DFT results

Task: estimate the r²SCAN+U+rVV10 result for TlPbCrCl6 (space group P312).
Answer: largest spin moment within a sphere 2.75 μB